PET-MAD-S 1.6 (machine-learned potential) predicts that Ti4PtPd3Si8 [Pm] (remark: without LO-TO splitting) has a highest Γ-point phonon frequency of 477 cm^-1.